Calculated properties

a-InZnO (In:Zn = 2:1), In atom (bonded to 6 O; to 5 O without the defect; 3.71 Å from the defect) at an O vacancy (charge 0; the missing O was bonded to 3 In; nearest metals In at 1.7 Å, In at 1.8 Å, In at 2.8 Å, In at 3.3 Å and In at 3.7 Å) by HSE06 on r2SCAN geometries (remark: such values missed their lab check, which had only other elements; a learned potential made the glass) -> ¹¹⁵In quadrupolar coupling constant C_Q -231 MHz
YNiIn2 (Cmcm), r2SCAN structure, axes a < c < b by HSE06 + Boltzmann transport with a constant mean free path (remark: the same calculation in r2SCAN missed its lab check) -> single-band carrier concentration at 295 K from the absolute value of the mean R$_H$ 1.74 ×10²² cm⁻³, 295 K Hall mobility per nm of MFP 1.89 cm²/Vs
P42/nmc tetragonal ZrO$_2$:(V,N), V on 12.5% of cation sites, N on 6.25% of anion sites, fully relaxed, single Zr$_{28}$V$_4$O$_{60}$N$_4$ SQS by r2SCAN+rVV10 (remark: not checked against measurements; the tetragonal cell is distorted, and is tetragonal only on average) -> shortest lattice parameter of the pseudocubic cell 5.052 Å, intermediate-length cell edge in the pseudocubic setting 5.062 Å, longest pseudocubic axis 5.257 Å
Σ77 (645)[11-2] symmetric tilt grain boundary in bcc Mo by PBEsol + Landauer transport (remark: the same calculation in r2SCAN missed its lab check) -> specific resistance 0.760 fΩ m², electron reflection coefficient R (mean) 48.7 %, ballistic Landauer conductance per unit area 0.6403 ×10¹⁵ S/m²
O substituting for one Si atom at a depth of 0.6 Å in Co/Si-terminated CoSi(100), O displaced from the lattice site after relaxation by r2SCAN+rVV10 on rescaled rev-vdW-DF2 geometries (remark: the same calculation in rev-vdW-DF2 missed its lab check on pure metals; the slab may have a lower magnetic state; the clean slab may be magnetic) -> substitutional formation energy E$_f$ (μ_O from gaseous H$_2$O minus H$_2$, μ_Si from bulk solid Si) 1.90 eV
N_O in a-InGaZnO$_4$ (cooling rate 270 K/ps), O site with Ga–O = 1.82 Å and In–O = 2.14, 2.32 Å before defect formation, E$_F$ = E$_{CBM}$, chemical potentials from ½N$_2$ and ½O$_2$ by DD-PBE0 (remark: a learned potential made the glass; not checked against measurements, and a related check on crystals missed; a single hole may be bound too weakly; one site in one model) -> E^f (q = 0) 4.56 eV
amorphous Ta2O5 with 4.7 OH per nm², bis(ethylcyclopentadienyl)ruthenium adsorbed on a full inhibitor layer of aniline (bound by aniline + OH* → C6H6N* + H2O; 3.9 per nm²), 1.27 nm² cell, gas at 10 Pa by transition-state theory on ωB97M-V//r2SCAN+rVV10 (remark: not checked against measurements; one patch of a glass that a learned potential made; the slab has a lower form; with estimated vibrations) -> log10 of the equilibrium fractional coverage by the intact molecule at 250 °C, ignoring reactions -6.8
bare W(110) versus amorphous SiO2 with 4.1 OH per nm², initial uptake of HfCl4 after the inhibitor benzotriazole (100 Pa; a layer with a one-molecule gap in each cell wherever it stays), precursor at 10 Pa by transition-state theory on r2SCAN+rVV10 (no better than guessing on published processes) (remark: this method missed its lab check on sticking probabilities; first steps on ideal surfaces, not a film's selectivity; one patch of a glass that a learned potential made; the limits are for a further step that takes 1 s or no time; the slab has a lower form; this approach missed its lab check on selectivity; uptake on SiO2 may be too low; uptake on W(110) may be too high) -> lower bound on the orders of magnitude by which uptake is faster on W(110) than on SiO$_2$ at 250 °C 0.0, upper end of the range of log10(rate on W(110) / rate on SiO$_2$) for uptake at 250 °C 1.7
[Fe(C$_5$H$_7$O$_2$)(H$_2$O)$_4$]²⁺(aq), octahedral, sextet, ligand bound by 2 carbonyl O; ligand, in any protonation state: acetylacetonate by ωB97M-V/SMD//B3LYP-D4 with no outer waters -> E$_{HOMO}$ -9.493 eV, E$_{LUMO}$ (possibly a diffuse state) -1.956 eV, ΔE$_{solv}$ (continuum model) -863.3 kJ mol⁻¹, magnitude of the dipole moment with the center of mass as origin 13.13 D
bulk ruthenium (P63/mmc), etch reaction Ru(s) + Hacac(g) → Ru(acac)(g) + 0.5 H2(g) by rev-vdW-DF2//r2SCAN+rVV10 (remark: only r2SCAN+rVV10 has a lab check's verdict; another spin state is close in energy) -> ΔE$_{rxn}$ per atom removed (overall reaction) 5.24 eV
clean (111) facet of Cu, reaction Si(nPr)Cl3 → Si(nPr)Cl2* + Cl* (Si(nPr)Cl3 = trichloro(propyl)silane), slab cell with a surface area of 0.88 nm² by RPBE//r2SCAN+rVV10 (remark: r2SCAN+rVV10 missed its lab check on barriers) -> energy barrier with respect to the adsorbed state 1.36 eV, E$_{TS}$ − E(separated reactants) 1.88 eV
MoO(HCl)(NH$_2$)Cl* → MoO(NH$_2$)Cl* + HCl* on the Mo/N-terminated β-Mo$_2$N(001) surface by optB88-vdW//rev-vdW-DF2 (remark: the same calculation in rev-vdW-DF2 missed its lab check) -> activation energy from the adsorbed reactant 0.26 eV
α-gallium nitride, substitutional gold impurity at the gallium site, total magnetic moment 3 μB for q = +1 and 2 μB for q = 0 by DD-r2SCAN -> (+/0) CTL above the VBM 1.08 eV, (+/0) CTL below the CBM 2.61 eV
tetragonal Hf$_{0.5}$Zr$_{0.5}$O$_2$ in P42/nmc with Ga at 3.12% and Sc at 3.12% of the cation sites and O vacancies at 1.56% of the O sites for charge neutrality, fully relaxed, single Hf$_{15}$Zr$_{15}$GaScO$_{63}$ SQS by DFT (PBEsol) (remark: not checked against measurements) -> shortest lattice parameter of the pseudocubic cell 5.055 Å, intermediate-length cell edge in the pseudocubic setting 5.067 Å, longest pseudocubic axis 5.159 Å
wurtzite GaN alloyed with Sc at 16.7% of the cation sites, (0001) film, biaxial strain ε = +1%, one Ga$_{40}$Sc$_8$N$_{48}$ quasirandom cell, no domain walls by r2SCAN+rVV10 (remark: this method missed its lab check) -> substrate-clamped piezoelectric constant d$_{33}$,f in the out-of-plane direction 4.99 pm/V
gas-phase DEA reaction SiHF$_2$ + e⁻ → SiF$_2$ + H⁻ by ωB97M-V//ωB97X-D3(BJ) (remark: not checked against measurements) -> thermochemical reaction threshold ΔE(0 K) 0.79 eV
O vacancy with added N near the interface of monoclinic HfO2(001) on amorphous SiO2, distance to interface 1 = 0.2 Å, in m-HfO$_2$ by DFT (r2SCAN) (remark: one site in one model; the defect moves or rebonds away from this site; a lower electronic state wasn't relaxed; includes a wider rearrangement of the stack; not checked against measurements) -> binding energy (positive if bound) relative to a free N atom (Fermi level at the VBM of monoclinic HfO2) 2.73 eV
ferroelectric orthorhombic hafnium oxide, fluorine–silicon complex (F$_{O}$–Si$_{Hf}$), lowest-energy structure taken separately for each charge by DD-r2SCAN (remark: its two charges lie on unlike sites or axes; not checked against measurements) -> (+/-) CTL above the VBM 5.56 eV, pressure coefficient of the (+1/-1) transition level relative to the valence band maximum 16 meV/GPa, pressure derivative of the (+1/-1) level depth below the conduction-band minimum -5 meV/GPa
aqueous conversion of [Ta(C7H3NO4)(OH)3(H2O)] (pentagonal bipyramidal, singlet, ligand bound by 2 carboxyl O and 1 ring N) to [TaO(C7H3NO4)(OH)(H2O)] (octahedral, singlet, ligand bound by 2 carboxyl O and 1 ring N), balanced by liquid water; ligand, in any protonation state: dipicolinate by PBE0-D3(BJ)/SMD//B3LYP-D4 with no outer waters (remark: not checked against measurements) -> Gibbs energy change under standard-state conditions at 25 °C 17.4 kJ mol⁻¹
hexagonal rhodium monoboride by hybrid DFT (HSE06) (remark: not checked against measurements) -> areal ballistic conductance for transport normal to the (0001) plane 0.468 ×10¹⁵ S/m², areal ballistic conductance for transport normal to the (10-10) plane 0.317 ×10¹⁵ S/m², areal ballistic conductance for transport normal to the (11-20) plane 0.323 ×10¹⁵ S/m², areal ballistic conductance for transport normal to the (10-11) plane 0.390 ×10¹⁵ S/m², ⟨G/A⟩ in the ballistic limit, averaged over all plane normals 0.382 ×10¹⁵ S/m²
the gas-phase dissociation InO(OH)⁺ → In(OH)⁺ + O by ωB97M-V//ωB97X-D3(BJ) (remark: not checked against measurements) -> dissociation energy at 0 K 2.21 eV
a-SiO$_2$ in the dried state (surface concentration of free OH: 1.4/nm²) with Si sites that are strained and exposed, SiHCl3 adsorbed, slab cell with a surface area of 1.45 nm² by rev-vdW-DF2//r2SCAN+rVV10 (remark: not checked against measurements; one patch of a glass that a learned potential made; the slab has a lower form) -> molecular adsorption energy (negative if bound) -0.51 eV
monoclinic zirconia, carbon–hydrogen complex (C$_{O}$–H$_{i}$), charge 0, spin 1/2, on the O site with 3 Zr at a mean 2.09 Å, about C1 symmetry, nucleus: Zr with 6 O at 2.10 to 2.24 Å, 1 C at 2.21 Å and 1 H at 2.25 Å, 2.21 Å from the atom with the most spin by hybrid DFT (HSE06) (remark: this charge is never the stable one; the sign means little, as η is near 1) -> C$_Q$(⁹¹Zr) 20.0 MHz, quadrupole asymmetry parameter 0.94
reaction Me-amd* → CH3NC(CH3)NCH2* + H* on Al/Ir-terminated IrAl(110), Me-amd: N,N'-dimethylacetamidinate by optB88-vdW//rev-vdW-DF2 (remark: not checked against measurements) -> energy of reaction with all species adsorbed separately -0.41 eV
Cu$_2$O(100) model of the Cu native oxide, with 5.6 bridging OH sites per nm², isopropoxodimethylaluminium adsorbed, slab cell with a surface area of 1.43 nm² by transition-state theory on optB88-vdW//r2SCAN+rVV10 (remark: not checked against measurements; includes a rearrangement of the surface) -> Arrhenius E$_{des}$ for intact molecular desorption at 250 °C 1.64 eV, log10 of the rate coefficient for molecular desorption in s⁻¹ at 150 °C 0.5, log10 of the rate coefficient for molecular desorption in s⁻¹ at 250 °C 4.2, log10 of the rate coefficient for molecular desorption in s⁻¹ at 350 °C 6.8, log10 of the rate coefficient for molecular desorption in s⁻¹ at 450 °C 8.6
gallium arsenide (F-43m), substitutional Fe on the Ga site at the As-core 30° Shockley partial, Burgers vector 1/6⟨112⟩, line along ⟨110⟩, glide plane (111), core structure: glide set, with its core atoms paired along the line, one defect per 16.0 Å of line by DFT (r2SCAN) (remark: not checked against measurements; includes the potential of a charged line, which depends on the cell) -> (0/-1) transition level above the bulk valence band maximum for the defect at the dislocation core 0.19 eV
cristobalite-like GeSe2 (I-42d), Gd on Ge's site by hybrid DFT (HSE06) (remark: the host's gap may be too narrow; not checked against measurements; 4f levels left out) -> (+/-) CTL above the VBM 0.70 eV, (+/-) CTL below the CBM 1.78 eV
gaseous ClO, name: chlorine monoxide by CCSD(T)//ωB97X-D3(BJ) -> adiabatic ionization energy (AIE) 10.80 eV, adiabatic electron affinity 2.26 eV
gaseous RuMeF2, name: difluoro(methyl)ruthenium by ωB97M-V//ωB97X-D3(BJ) (remark: not checked against measurements) -> IE_v 9.88 eV, vertical electron affinity EA_v 1.77 eV, adiabatic electron affinity 1.94 eV, negative-ion vertical detachment energy 2.04 eV
monolayer NbOBr$_2$ in the NbOI$_2$ structure, at -2% strain along the halogen-bridged axis with the other axis held, in a form with no polar shift, on the polar form's lattice by DFT (r2SCAN) (remark: not checked against measurements) -> relative energy vs. the polar state 50.18 meV per 8-atom cell
the gas-phase reaction Hf(iBu)(OMe)3 → HfH(OMe)3 + Me2C=CH2 by transition-state theory on ωB97M-V//PBE0-D3(BJ) (remark: not checked against measurements) -> log10(k∞/s⁻¹) at 200 °C -1.9, log10(k∞/s⁻¹) at 300 °C 0.7, log10(k∞/s⁻¹) at 400 °C 2.6
a-SiCN:H (39 at.% H, Si$_{36}$N$_{22}$C$_{28}$H$_{54}$), reaction Si-N + HBr → Si-Br + H-N of one molecule with one Si-N bond, at one 1.77 Å bond picked for a low transition state, with the attacked Si bonded to 1 H, 1 N and 2 C, and the leaving N to 1 H and 2 Si at angles of 114° and 121° to the bond by r2SCAN+rVV10 (remark: barely checked against measurements; the glass is a bond-switching model; probably about 0.2 eV too low, to judge by coupled cluster on molecules; the highest of 2 saddles) -> transition-state energy relative to the gas-phase molecule and pristine glass -0.12 eV, activation barrier ΔE‡ referenced to the molecule's most stable precursor state at the bond 0.31 eV